Calculated properties

| crystal | case | theory | remark | result |
|---|---|---|---|---|
| a-SiO$_2$ surface with OH coverage of 4.1 nm⁻² | etch step (*O)2SiF2 + HCl(g) + NH3(g) → (*O)SiClF2 + *OH + NH3(g) (HCl breaking the Si-O back bond, with NH3 as the proton's relay; once the site has reacted with 1 HF), attack on the 1.61 Å bond of the Si with pre-reaction bonds to F (1.57, 1.58 Å) and O (1.60, 1.61 Å), in a cell of 1.45 nm² | HSE06-D3(BJ)//r2SCAN+rVV10 with a ωB97M-V cluster correction | not checked against measurements; a proton is already shared or passed in the adsorbed state; one patch of a glass that a learned potential made; one site of one small amorphous model; the surface is metastable, as it has a lower form | co-adsorption energy of both molecules before reaction (negative if bound) -1.96 eV |
| Si$_2$N$_2$O (amorphous, surface groups per nm²: 1.7 NH$_2$, 3.4 OH, 3.4 NH) | etch step (*O)SiF3 + HF(g) + HF(g) → *OH + HF(g) + SiF4(g) (HF breaking the last Si-O back bond, with a second HF as the proton's relay; once the site has reacted with 2 HF; the site also has a dative bond to *NH2), at the Si coordinated before reaction to three F (1.64, 1.64, 1.67 Å), one N (1.75 Å) and one O (1.77 Å), the 1.77 Å bond breaking, 1.18 nm² cell | RPBE//r2SCAN+rVV10 | not checked against measurements; a proton is already shared or passed in the adsorbed state; one patch of a glass that a learned potential made; one site of one small amorphous model; other bonds change too; the reference surface relaxed to a lower form; the surface is metastable, as it has a lower form | co-adsorption energy of both molecules before reaction (negative if bound) -0.80 eV |
| (110) surface of silicon with every outermost atom terminated by a single hydrogen atom | etch step (*Si)(*SiH)2Si(OH) + H2O(g) + NH3(g) → (*SiH)2Si(OH)2 + *SiH + NH3(g) (H2O breaking the Si-Si back bond, with NH3 as the proton's relay), simulation box with 1.25 nm² in-plane area | HSE06-D3(BJ)//r2SCAN+rVV10 | not checked against measurements | co-adsorption energy of both molecules before reaction (negative if bound) -0.88 eV; reaction energy (from the separated reactants to the separated products) -0.33 eV; reaction energy (from the separated reactants to the adsorbed products, before desorption) -0.51 eV; desorption energy of the gaseous product 0.18 eV |
| β-Si$_3$N$_4$(0001) with a mixed termination of 6.0 NH$_2$ nm⁻² and 6.0 NH nm⁻² | etch step (*N)2(*NH)Si(CH3) + HF(g) + H2O(g) → (*N)2(*NH)SiF + CH4(g) + H2O(g) (HF replacing CH3, with H2O as the proton's relay), simulation box with 1.50 nm² in-plane area | HSE06-D3(BJ)//r2SCAN+rVV10 | not checked against measurements; a proton is already shared or passed in the adsorbed state | co-adsorption energy of both molecules before reaction (negative if bound) -1.28 eV |
| Ge(111), with one H on each top Ge atom | etch step (*Ge)GeF3 + HF(g) + H2O(g) → *GeH + GeF4(g) + H2O(g) (HF breaking the last Ge-Ge back bond, with H2O as the proton's relay; once the site has reacted with 2 HF), 1.25 nm² cell | HSE06-D3(BJ)//r2SCAN+rVV10 with a ωB97M-V cluster correction | not checked against measurements | co-adsorption energy of both molecules before reaction (negative if bound) -0.89 eV |